Computed values

AgSnMnTe3, (001)-oriented film, about 9 Å thick (on the ordered crystal's own axes) / PBEsol+DMFT / calculated band gap 0.00 eV
LaScRhSi2 [I-4m2] / vdW-DF / calculated band gap 0.00 eV
Ba2CuAgNi2F12 [C2] / HSE06 / calculated band gap 1.22 eV
ScGeTe, (100) film, about 10 Å thick (on the ordered crystal's own axes), with Se for the outermost Te / r2SCAN / calculated band gap 0.00 eV